DFT results

Calculations on MgTiCl6 [R3] with r2SCAN+rVV10 yield a ρ_calc of 2.50 g/cc, a signed distance to the hull of all other phases (positive above) of 11 meV/atom and an atomization energy per atom of 3.84 eV atom⁻¹.
Calculations on hexagonal Li₄Zn₅Si₃ [P-6m2] with r2SCAN+rVV10 yield a total solar absorptance of a smooth, flat surface of 34 %, a negative of the ratio of the real to the imaginary part of the permittivity at 633 nm of 0.00, a reflectivity at 633 nm of 56 %, a luminous transmittance in daylight (10 nm film) of 25 % and a reflectivity difference ΔR between polarisations at λ = 633 nm of 42 points.
Calculations on AgInSiTe4 [I-4] with r2SCAN+rVV10 yield a volume of 32 Å³ per atom.
Calculations on NHF6 [R3m] with r2SCAN+rVV10 yield a volume of 12 Å³ per atom.
With DD-r2SCANH with spin-orbit coupling, we obtain for orthorhombic potassium tetrathioantimonate [Cmc2₁] a calculated energy gap of 4.5 eV.
Calculations on rhombohedral YAuSe₂ [R-3m] with G0W0 from r2SCAN (with r2SCAN's spin-orbit coupling added) yield a calculated G0W0+SOC direct band gap of 3.46 eV and a calculated minimum direct gap minus fundamental gap from G0W0 with spin-orbit coupling of 0.88 eV.
With an optimally tuned hybrid (PBE-based), we obtain for cubic LiScIn₂Cl₆ [Fm-3m] a tuned short-range exact-exchange mixing parameter of 56.2 % and a WF spread Ω for the orbital used to tune the hybrid of 2.11 Å².
Calculations on rhombohedral La₄As₃Te [R-3m] with r2SCAN, from the Fermi surface yield a mean free-carrier plasma frequency ωpl of 2.87 eV.
With r2SCAN+rVV10, we obtain for monoclinic PaPS [P2₁/c] a total (electronic + ionic) dielectric constant of 34.
Calculations on monoclinic PbBiVO₅ [C2/m] with r2SCAN, of the electrons alone, at long wavelengths yield a RI of 2.278 and a linear birefringence of 0.121.
With r²SCAN, we obtain for tetragonal Ag₂CuSbTe₄ [I-42m] a magnetic moment per atom of 0.0 μB/atom.
Calculations on normal spinel magnesium orthostannate with r²SCAN yield a volume of 11 Å³ per atom.
Calculations on tetragonal LiPdSn₄ [I4/mcm] with r²SCAN yield a spectral bandwidth of optical hyperbolicity of 0.00 eV, a chroma C* of 1, a lightness in CIE L*a*b* colour space of 87, an a* (CIE 1976 L*a*b*) of 1, a colour coordinate b* of 0.00 and a minimum plasma frequency over polarization directions of 4.61 eV.
Calculations on triclinic copper(II) tungstate [P-1] with HSE yield a calculated Eg (direct) of 3.67 eV.
With r²SCAN, we obtain for hexagonal InNbS₂ [P-6m2] a r2SCAN square-wire resistivity ρ (w = 8 nm, T = 300 K) of 83.1 μΩ cm.
Calculations on Si6IBr [Pm] (no spin) with r2SCAN+D4 yield a calculated Eg (direct) of 0.71 eV.